DFT results

Calculations on S3Si2Te (C2, monoclinic) with PET-MAD-S 1.6 (machine-learned potential) yield a transverse sound velocity vt of the polycrystalline aggregate of 2.455 km/s and a θD from elastic constants of 274.9 K.

Calculations on Ag2Ba2Lu2S5Se (Cm, monoclinic) with PBEsol yield a transverse sound velocity vt of the polycrystalline aggregate of 2.186 km/s and a θD from elastic constants of 253.5 K.

Calculations on F2H4KNa5 (Cm, monoclinic) with SevenNet-0 (machine-learned potential) yield a transverse sound velocity vt of the polycrystalline aggregate of 2.598 km/s and a θD from elastic constants of 351.8 K.

With MACE-MPA-0 (machine-learned potential), we obtain for GeO9Si3Sn (C2, monoclinic) a transverse sound velocity vt of the polycrystalline aggregate of 2.912 km/s and a θD from elastic constants of 423.5 K.

With PET-OMAD-S (machine-learned potential), we obtain for Mg4SnGe (P4/mmm) a transverse sound velocity vt of the polycrystalline aggregate of 2.882 km/s and a θD from elastic constants of 332.3 K.

Calculations on Ge2LaMn2N (Cmmm, orthorhombic) with r²SCAN yield a transverse sound velocity vt of the polycrystalline aggregate of 3.051 km/s and a θD from elastic constants of 398.5 K.

Calculations on Be2CdTe4Zn (Pc, monoclinic) with PBEsol yield a transverse sound velocity vt of the polycrystalline aggregate of 2.182 km/s and a θD from elastic constants of 244.3 K.

Calculations on Cu3Hf3InMg3Zn2 (Imm2, orthorhombic) with PET-MAD-S 1.6 (machine-learned potential) yield a transverse sound velocity vt of the polycrystalline aggregate of 2.363 km/s and a θD from elastic constants of 306.1 K.

With PBEsol, we obtain for Ga2Si2O7 (C2/m) a transverse sound velocity vt of the polycrystalline aggregate of 3.689 km/s and a θD from elastic constants of 566.0 K.

Calculations on CrHf6In3Nb2 (Cmmm, orthorhombic) with MACE-MPA-0 (machine-learned potential) yield a transverse sound velocity vt of the polycrystalline aggregate of 1.862 km/s and a θD from elastic constants of 227.9 K.

With HSE06, we obtain for Cl6Cs2IrLi (Fm-3m, cubic) a transverse sound velocity vt of the polycrystalline aggregate of 1.381 km/s and a θD from elastic constants of 155.0 K.

Calculations on AlGaNP (Pmm2, orthorhombic) with PBEsol yield a transverse sound velocity vt of the polycrystalline aggregate of 4.050 km/s and a θD from elastic constants of 543.6 K.

With PET-OMat-S (machine-learned potential), we obtain for VMoSi2Ge2 (Cm) a transverse sound velocity vt of the polycrystalline aggregate of 4.324 km/s and a θD from elastic constants of 586.8 K.

Calculations on Hg2InKSe4 (I222, orthorhombic) with PBEsol yield a transverse sound velocity vt of the polycrystalline aggregate of 1.236 km/s and a θD from elastic constants of 132.1 K.

With PET-OMat-S (machine-learned potential), we obtain for InP3S3Tl4 (Pmm2, orthorhombic) a transverse sound velocity vt of the polycrystalline aggregate of 1.525 km/s and a θD from elastic constants of 164.1 K.

With PBEsol, we obtain for Al2K2P2S (C2/m, monoclinic) a transverse sound velocity vt of the polycrystalline aggregate of 3.102 km/s and a θD from elastic constants of 355.2 K.

Calculations on Bi5Hf4SbSn2 (Fmm2, orthorhombic) with MACE-MPA-0 (machine-learned potential) yield a transverse sound velocity vt of the polycrystalline aggregate of 1.696 km/s and a θD from elastic constants of 191.8 K.

With MACE-MPA-0 (machine-learned potential), we obtain for Pd2PtSe3Te3 (R3, rhombohedral) a transverse sound velocity vt of the polycrystalline aggregate of 1.587 km/s and a θD from elastic constants of 185.3 K.

Calculations on Al2GeLi2Si (P-4m2, tetragonal) with PET-OMAD-S (machine-learned potential) yield a transverse sound velocity vt of the polycrystalline aggregate of 4.205 km/s and a θD from elastic constants of 533.5 K.

Calculations on InAl4Sb5 (R3m) with PBEsol yield a transverse sound velocity vt of the polycrystalline aggregate of 2.434 km/s and a θD from elastic constants of 259.1 K.

With PBEsol, we obtain for RuCo3Ni2 (P3m1) a transverse sound velocity vt of the polycrystalline aggregate of 3.416 km/s and a θD from elastic constants of 510.5 K.

With HSE06, we obtain for Ba2O4Sn (Fddd, orthorhombic) a transverse sound velocity vt of the polycrystalline aggregate of 2.042 km/s and a θD from elastic constants of 251.0 K.

With PBEsol, we obtain for F3KLi2 (Immm, orthorhombic) a transverse sound velocity vt of the polycrystalline aggregate of 3.217 km/s and a θD from elastic constants of 472.9 K.

Calculations on CuNiRhZr (Pmmm, orthorhombic) with HSE06 yield a transverse sound velocity vt of the polycrystalline aggregate of 2.995 km/s and a θD from elastic constants of 413.3 K.

With SevenNet-l3i5 (machine-learned potential), we obtain for Ba4Bi4CdMg (Cm, monoclinic) a transverse sound velocity vt of the polycrystalline aggregate of 1.037 km/s and a θD from elastic constants of 99.68 K.

With PBEsol, we obtain for CaO2Sn2Sr5 (I4/mmm, tetragonal) a transverse sound velocity vt of the polycrystalline aggregate of 2.897 km/s and a θD from elastic constants of 321.9 K.

With PET-OMat-S+D3(BJ) (machine-learned potential), we obtain for Mg5ZnS2Te4 (Cm) a transverse sound velocity vt of the polycrystalline aggregate of 1.997 km/s and a θD from elastic constants of 219.5 K.

With PET-OMAD-S (machine-learned potential), we obtain for C3CdMg2N6 (C2/m, monoclinic) a transverse sound velocity vt of the polycrystalline aggregate of 2.923 km/s and a θD from elastic constants of 434.0 K.

Calculations on Ga4AlSb5 (Imm2) with PBEsol yield a transverse sound velocity vt of the polycrystalline aggregate of 2.416 km/s and a θD from elastic constants of 261.0 K.

As measured, Cu (Fm-3m) has a transverse speed of sound of 2.27 km/s (298 K). As measured, Cu (phase not stated) has a Debye temperature of 343 K (limit as T approaches 0 K). With PBEsol, we obtain for dhcp Cu a transverse sound velocity vt of the polycrystalline aggregate of 2.478 km/s and a θD from elastic constants of 368.9 K.

With PET-OMat-S (machine-learned potential), we obtain for Au4Mg2S3Se5 (P1, triclinic) a transverse sound velocity vt of the polycrystalline aggregate of 1.742 km/s and a θD from elastic constants of 207.7 K.

With PBEsol, we obtain for Hg2MgTe3 (Cmc2_1, orthorhombic) a transverse sound velocity vt of the polycrystalline aggregate of 1.379 km/s and a θD from elastic constants of 142.4 K.